First-principles data

Compound & Symmetry & Method & G-modulus [GPa] & E [GPa] \\
\hline
monoclinic FePO$_4$·H$_2$O & C2/c, monoclinic & r2SCAN+U & 45 & 113 \\